Simulation summary

| crystal | case | functional | remark | result |
|---|---|---|---|---|
| the aqueous cleavage of the Sb-O bond of Sb(OH)2-OSb(OH)2 (a cluster model of the native oxide of a III-V compound of Sb) by F⁻ | 3 further explicit waters, etchant at 1 mol/L, associative path | ωB97M-V/C-PCM//B3LYP-D4 | this method missed its lab check; no saddle was found, so a constrained structure stands in for it; in ωB97M-V/SMD it lies below a neighboring minimum, so is no barrier from that side | fourth transition-state free energy with respect to infinitely separated reactants (antimony–oxygen bond cleavage, 25 °C) 41.6 kJ mol⁻¹ |
| the aqueous cleavage of the Si-Ge bond of Si(OSiH3)(GeH3)2-GeH3 (a cluster model of SiGe under its native oxide) by HF2⁻ | 3 further explicit waters, etchant at 1 mol/L, associative path | ωB97M-V/SMD//B3LYP-D4 | this method missed its lab check | ΔG‡ of TS4 measured from the separated reactants at 25 °C (step with 2 H transfers) 49.0 kJ mol⁻¹; relative Gibbs energy of the post-reaction complex (25 °C, separated reactants as zero) -79.7 kJ mol⁻¹ |
| the aqueous cleavage of the Si-N bond of Si(OH)3-N(SiH3)2 (a cluster model of silicon nitride) by two HF | 3 further explicit waters, etchant at 1 mol/L, its parts already together, associative path | ωB97M-V/C-PCM//B3LYP-D4 | this method missed its lab check | Gibbs energy of the fourth transition state relative to the separated reactants (Si-N breaks and 2 H transfers, 25 °C) 49.6 kJ/mol; relative Gibbs energy of the post-reaction complex (25 °C, separated reactants as zero) -11.3 kJ mol⁻¹ |
| aqueous cleavage of the Si-Si bond of SiH3-SiH3 (a cluster model of silicon) by water (helped by ethylenediamine) | microsolvated by 3 extra waters, 1 mol/L etchant, associative route | LC-ωPBE-D3(BJ)/SMD//B3LYP-D4 | this method missed its lab check | ΔG‡ of TS4 measured from the separated reactants at 25 °C (step with 2 H transfers) 76.7 kJ mol⁻¹; relative Gibbs energy of the post-reaction complex (25 °C, separated reactants as zero) -51.2 kJ mol⁻¹ |
| aqueous cleavage of the Si-O bond of SiF2-O in the ring SiF2O(SiH2O)4 (a cluster model of SiO2) by HF2⁻ | microsolvated by 3 extra waters, 1 mol/L etchant, associative route | ωB97M-V/C-PCM//B3LYP-D4 | this method missed its lab check | fourth transition-state free energy with respect to infinitely separated reactants (silicon–oxygen bond cleavage, 25 °C) 1.6 kJ mol⁻¹; relative Gibbs energy of the post-reaction complex (25 °C, separated reactants as zero) -9.8 kJ mol⁻¹ |
| the aqueous cleavage of the Sb-O bond of Sb(OH)2-OSb(OH)2 (a cluster model of the native oxide of a III-V compound of Sb) by water | 3 further explicit waters, in pure water, associative path | ωB97M-V/C-PCM//B3LYP-D4 | this method missed its lab check; no saddle was found, so a constrained structure stands in for it | fourth transition-state free energy with respect to infinitely separated reactants (antimony–oxygen bond cleavage, 25 °C) 29.2 kJ mol⁻¹ |
| Si–N bond scission in aqueous Si(NH2)3-N(CH3)SiH3, a molecular model of SiCN, by H2O with the aid of H3PO4 | microsolvated by 3 extra waters, 1 mol/L etchant, associative route | LC-ωPBE-D3(BJ)/SMD//B3LYP-D4 | this method missed its lab check | G_rel (TS4, Si-O formation, 25 °C, zero at separated reactants) -25.1 kJ mol⁻¹; ΔG(INT4) vs. separated reactants (adduct, 25 °C) -61.2 kJ mol⁻¹; free-energy difference at 25 °C (fifth intermediate, an adduct, minus separated reactants) -112.9 kJ mol⁻¹; Gibbs free energy of TS6 (Si-O bond cleavage) relative to the separated reactants at 25 °C -34.6 kJ mol⁻¹; Gibbs energy at 25 °C of the sixth reaction intermediate (adduct) minus that of the separated reactants -51.5 kJ mol⁻¹; free energy of the seventh intermediate, an adduct, with respect to the isolated reactants at 25 °C -68.2 kJ mol⁻¹ |
| hydrolytic Si–O scission in aqueous acid (H3O⁺) of the SiF3-OGe(OH)3 cluster representing the oxide of SiGe | microsolvated by 3 extra waters, 1 mol/L etchant, associative route | LC-ωPBE-D3(BJ)/SMD//B3LYP-D4 | this method missed its lab check; probably too high, as the hydronium must stay beside the bond | fourth transition-state free energy with respect to infinitely separated reactants (silicon–oxygen bond cleavage, 25 °C) 64.6 kJ mol⁻¹; relative Gibbs energy of the post-reaction complex (25 °C, separated reactants as zero) 55.2 kJ mol⁻¹ |
| the aqueous cleavage of the Si-N bond of Si(SiH3)(NH2)2-NHSiH3 (a cluster model of silicon-rich nitride) by water (helped by H3PO4) | 3 further explicit waters, etchant at 1 mol/L, associative path | ωB97M-V/SMD//B3LYP-D4 | this method missed its lab check; in ωB97M-V/SMD it lies below a neighboring minimum, so is no barrier from that side | G(TS4) − G(separated reactants) for H transfer at 25 °C -23.1 kJ mol⁻¹ |
| Si–O bond cleavage in SiF3-OSiH3 (a cluster model of SiO2) by aqueous F⁻ in the presence of NH4⁺ | 3 additional explicit water molecules, 1 M preassociated etchant, associative pathway | ωB97M-V/SMD//B3LYP-D4 | this method missed its lab check | fourth transition-state free energy with respect to infinitely separated reactants (silicon–oxygen bond cleavage, 25 °C) -3.1 kJ mol⁻¹; relative Gibbs energy of the post-reaction complex (25 °C, separated reactants as zero) -21.1 kJ mol⁻¹ |
| the aqueous cleavage of the Si-O bond of SiF3-OB(OH)3⁻ (a cluster model of borosilicate glass) by H3PO4 | 3 further explicit waters, etchant at 1 mol/L, associative path | ωB97M-V/C-PCM//B3LYP-D4 | this method missed its lab check; in ωB97M-V/SMD it lies below a neighboring minimum, so is no barrier from that side | ΔG‡ of TS4 measured from the separated reactants at 25 °C (step with 2 H transfers) -1.0 kJ mol⁻¹ |
| F⁻-mediated splitting of SiF3-GeH3 (SiGe model cluster) at its Si–Ge bond under aqueous conditions | microsolvated by 3 extra waters, 1 mol/L etchant, associative route | ωB97M-V/C-PCM//B3LYP-D4 | this method missed its lab check | ΔG‡ of TS4 measured from the separated reactants at 25 °C (step with 2 H transfers) -4.7 kJ mol⁻¹; relative Gibbs energy of the post-reaction complex (25 °C, separated reactants as zero) -127.6 kJ mol⁻¹ |
| the aqueous cleavage of the Si-F bond of SiF3-F by HO2⁻ (keeping its O-O bond) | 3 further explicit waters, etchant at 1 mol/L, associative path | LC-ωPBE-D3(BJ)/SMD//B3LYP-D4 | this method missed its lab check | Gibbs energy of the fourth transition state relative to the separated reactants (Si-F breaks and 3 H transfers, 25 °C) -35.4 kJ/mol; relative Gibbs energy of the post-reaction complex (25 °C, separated reactants as zero) -65.3 kJ mol⁻¹ |
| aqueous Nb-O scission with H2O2 as the etching species (no O-O cleavage, NbO(OH)2-ONbO(OH)2 cluster for Nb2O5) | explicit solvation by 3 further H2O, 1 mol dm⁻³ etchant, mechanism in which the metal first coordinates the new ligand | PBE0-D3(BJ)/SMD//B3LYP-D4 | this method missed its lab check; no saddle was found, so a constrained structure stands in for it; includes the metal's uptake of water; the metal may hold too few waters; forms with a further bridge, which can be much lower, were left out | fourth transition-state free energy with respect to infinitely separated reactants (niobium–oxygen bond cleavage, 25 °C) 1.4 kJ mol⁻¹ |
| acid hydrolysis of the Ge–O bond in the GeO2 cluster model Ge(OH)F2-OGe(OH)3 by aqueous H3O⁺ | microsolvated by 3 extra waters, 1 mol/L etchant, associative route | ωB97M-V/C-PCM//B3LYP-D4 | this method missed its lab check; probably too high, as the hydronium must stay beside the bond | relative Gibbs free energy of transition state 4 at 25 °C (Ge–O bond cleavage and H transfer, separated reactants = 0) 65.3 kJ mol⁻¹; relative Gibbs energy of the post-reaction complex (25 °C, separated reactants as zero) 51.4 kJ mol⁻¹ |
| Si-H oxidation of Si(OH)F2-H by CH3COOOH(aq) | 3 extra explicit H2O, [etchant] = 1 M, multistep oxidation pathway | DLPNO-CCSD(T)/CBS//B3LYP-D4 plus ωB97M-V/SMD solvation | this method missed its lab check | Gibbs energy of the fourth transition state relative to the separated reactants (H-O forms, Si-H breaks and O-O breaks, 25 °C) 84.2 kJ/mol; relative Gibbs energy of the post-reaction complex (25 °C, separated reactants as zero) -443.3 kJ mol⁻¹ |